amorphous oxide with a metal composition of In:Ga:Zn = 3:2:1, O atom (bonded to 2 In and 1 Ga; 2.67 Å from the defect) at an O vacancy with two H 2.1 and 4.1 Å away (charge +2; as one H on metal and a hydroxyl; the missing O was bonded to 1 In and 2 Ga; the metals nearest to the vacant site are Ga at 2.4 Å, In at 2.5 Å, Ga at 2.6 Å, In at 3.2 Å and In at 3.3 Å) by LAK on r²SCAN geometries (remark: such values missed their lab check; a learned potential made the glass) → ¹⁷O quadrupole coupling constant (C_Q) 5.28 MHz
amorphous In-Zn oxide (In:Zn = 5:1), O atom (bonded to 4 In; 3.43 Å from the defect) at an O vacancy holding one H (charge +1; as H on metal; the missing O was bonded to 3 In; nearest metals In at 1.9 Å, In at 2.0 Å, In at 2.1 Å, In at 3.6 Å and In at 3.7 Å) by r2SCAN (remark: such values missed their lab check; a learned potential made the glass) → ¹⁷O quadrupole coupling constant (C_Q) -1.54 MHz, electric field gradient asymmetry parameter 0.19
amorphous In-Zn oxide (In:Zn = 1:1), O atom (bonded to 4 In; to 3 In without the defect; 3.44 Å from the defect) at interstitial H (charge -1; as a hydroxyl; nearest metals Zn at 2.5 Å, In at 2.6 Å, In at 2.8 Å, Zn at 2.8 Å and In at 3.5 Å) by LAK on r²SCAN geometries (remark: such values missed their lab check; a learned potential made the glass; it may ionize in a larger cell; metals trap two of the electrons, and in HSE06 such forms are almost never as stable as charge +1; includes a lasting rearrangement of the glass) → ¹⁷O quadrupole coupling constant (C_Q) 2.75 MHz
amorphous oxide with a metal composition of In:Ga:Zn = 5:1:3, O atom (bonded to 1 Ga and 3 Zn; 2.64 Å from the defect) at an O vacancy holding one H (charge +1; as H on metal; the missing O was bonded to 2 In and 2 Zn; nearest metals Zn at 1.9 Å, Zn at 2.0 Å, In at 2.2 Å, In at 2.4 Å and Ga at 3.3 Å) by r2SCAN (remark: such values missed their lab check; a learned potential made the glass) → ¹⁷O quadrupole coupling constant (C_Q) 3.17 MHz, electric field gradient asymmetry parameter 0.46